First-principles data

## BSeCl (Amm2), +1% [010] uniaxial strain
r²SCAN+rVV10 results
total energy per atom referenced to zero strain: 0.067 meV/atom
σ (uniaxial, tension positive): 0.160 GPa

## ZnGaInO₄ (R3m), biaxially strained by -1% in the (0001) plane
vdW-DF3-opt2 results
total energy per atom referenced to zero strain: 2.440 meV/atom
average in-plane stress (tensile positive): -2.826 GPa

## wurtzite CdSe, -0.75% [112̄0] uniaxial strain
GGA-PBEsol results
total energy per atom referenced to zero strain: 0.238 meV/atom
σ (uniaxial, tension positive): -0.315 GPa

## alpha-GeS, shear strain of +1.5% between the [010] and [100] directions
rVV10 results
total energy per atom referenced to zero strain: 0.242 meV/atom
shearing stress (τ): 0.243 GPa

## rhombohedral KNbO3 (R3m), -1% biaxial strain in the (11-20) plane
r²SCAN+D3(BJ) results
total energy per atom referenced to zero strain: 2.178 meV/atom
average in-plane stress (tensile positive): -2.720 GPa

## Cd₃Se₂Te (P3m1), +3% (0001) biaxial strain, out-of-plane dimension fixed
r²SCAN results
total energy per atom referenced to zero strain: 17.23 meV/atom
average in-plane stress (tensile positive): 2.788 GPa

## half-Heusler CoTiSb (F4̄3m), -3% [110] uniaxial strain
optB88-vdW results
total energy per atom referenced to zero strain: 8.829 meV/atom
σ (uniaxial, tension positive): -5.487 GPa

## Zn₄CdS₂Te₃ (R3m), biaxially strained by +1.6% in the (101̄0) plane
MACE-MPA-0+D3(BJ) (machine-learned potential) results
total energy per atom referenced to zero strain: 3.346 meV/atom
average in-plane stress (tensile positive): 1.287 GPa

## rutile SnO₂ (P4₂/mnm), biaxially strained by -0.75% in the (100) plane
vdW-DF-C09 results
total energy per atom referenced to zero strain: 0.650 meV/atom
average in-plane stress (tensile positive): -1.142 GPa

## Nb₄Ta₃ (I4/mmm), +1.5% (110) biaxial strain, out-of-plane dimension fixed
PET-OMat-S (machine-learned potential) results
total energy per atom referenced to zero strain: 8.750 meV/atom
average in-plane stress (tensile positive): 5.009 GPa

## BaSrSe2O6 (R-3), +1.5% uniaxial strain along [1-100]
GGA-PBEsol results
total energy per atom referenced to zero strain: 0.799 meV/atom
σ (uniaxial, tension positive): 0.987 GPa

## ScSbSe3 (P21/m), +2% uniaxial strain along [100]
r²SCAN+D3(BJ) results
total energy per atom referenced to zero strain: 2.298 meV/atom
σ (uniaxial, tension positive): 1.391 GPa

## Hg₂Cu₄SiGeS₈ (Pm), [100] axis strained by +1%, remaining dimensions unchanged
r²SCAN results
total energy per atom referenced to zero strain: 0.901 meV/atom
σ (uniaxial, tension positive): 1.464 GPa

## ScAlN2 (Pmc21), +1.5% uniaxial strain along [010], other dimensions held
PET-MAD-S 1.6 (machine-learned potential) results
remark: doubtful: it relaxed to a cell whose proportions differ from the given one's by over 8%
total energy per atom referenced to zero strain: 2.293 meV/atom
σ (uniaxial, tension positive): 4.001 GPa

## Bi₂CeLi₃ (P3̄m1), biaxially strained by -0.75% in the (101̄0) plane
PET-OMat-S (machine-learned potential) results
total energy per atom referenced to zero strain: 0.644 meV/atom
average in-plane stress (tensile positive): -0.570 GPa

## Al₃RhS₆ (R3̄), +1.6% [0001] uniaxial strain
GGA-PBEsol results
total energy per atom referenced to zero strain: 1.336 meV/atom
σ (uniaxial, tension positive): 1.588 GPa

## SnHfO₄ (I4̄m2), biaxially strained by -0.8% in the (110) plane
PET-OMAD-S (machine-learned potential) results
total energy per atom referenced to zero strain: 0.853 meV/atom
average in-plane stress (tensile positive): -1.322 GPa

## ordered Mg₀.₇₅Zn₀.₂₅O (Cmmm), biaxially strained by +1% in the (001) plane
PET-MAD-S 1.6 (machine-learned potential) results
total energy per atom referenced to zero strain: 2.102 meV/atom
average in-plane stress (tensile positive): 3.559 GPa

## CuGaC4N4 (P-43m), -0.75% uniaxial strain along [111]
GGA-PBEsol results
total energy per atom referenced to zero strain: 0.067 meV/atom
σ (uniaxial, tension positive): -0.145 GPa

## CdFrCl₃ (Pm3̄m), shear strain of +1.5% between the [110] and [001] directions
PET-MAD-S 1.6+D3(BJ) (machine-learned potential) results
total energy per atom referenced to zero strain: 0.364 meV/atom
shearing stress (τ): 0.254 GPa

## LaNiO2 (P4/mmm), -2.4% biaxial strain in the (001) plane, other dimensions held
PET-OMat-S (machine-learned potential) results
total energy per atom referenced to zero strain: 19.87 meV/atom
average in-plane stress (tensile positive): -10.37 GPa

## PdIrBaO₆ (P312), biaxially strained by -2.4% in the (0001) plane
MACE-MPA-0 (machine-learned potential) results
total energy per atom referenced to zero strain: 9.487 meV/atom
average in-plane stress (tensile positive): -3.994 GPa

## AlN (Fm3̄m), biaxially strained by -1% in the (110) plane
r²SCAN+rVV10 results
total energy per atom referenced to zero strain: 3.854 meV/atom
average in-plane stress (tensile positive): -7.626 GPa

## Hf2ZrTiO8 (Cmm2), -1.2% biaxial strain in the (001) plane
GGA-PBEsol results
total energy per atom referenced to zero strain: 3.994 meV/atom
average in-plane stress (tensile positive): -4.509 GPa

## TiGeO₄ (I4̄m2), biaxially strained by +1% in the (001) plane
rigid-ion Morse (force field) results
total energy per atom referenced to zero strain: 2.251 meV/atom
average in-plane stress (tensile positive): 3.316 GPa

## AlIrTiMg (F4̄3m), biaxially strained by +2.4% in the (001) plane
r²SCAN results
total energy per atom referenced to zero strain: 9.623 meV/atom
average in-plane stress (tensile positive): 4.392 GPa

## In₃BN₂P₂ (P4̄m2), biaxially strained by +1.5% in the (001) plane
HISS+SOC results
total energy per atom referenced to zero strain: 4.144 meV/atom
average in-plane stress (tensile positive): 2.679 GPa

## WNa₃O₃F₃ (R3), +2.4% [0001] uniaxial strain
LDA results
total energy per atom referenced to zero strain: 1.054 meV/atom
σ (uniaxial, tension positive): 1.345 GPa

## Ag₂CuAu₃ (C2/m), +1.5% [010] uniaxial strain
EAM (force field) results
total energy per atom referenced to zero strain: 0.596 meV/atom
σ (uniaxial, tension positive): 0.807 GPa

## cristobalite-type AlPO4 (I-4), -3% biaxial strain in the (001) plane
PET-OMat-S (machine-learned potential) results
total energy per atom referenced to zero strain: 3.353 meV/atom
average in-plane stress (tensile positive): -1.050 GPa

## AlAs, shear strain of +1.2% between the [001] and [110] directions
WC results
total energy per atom referenced to zero strain: 0.528 meV/atom
shearing stress (τ): 0.615 GPa

## β-V2O5 (P21/m), +1.2% biaxial strain in the (001) plane
LDA results
total energy per atom referenced to zero strain: 2.881 meV/atom
average in-plane stress (tensile positive): 3.515 GPa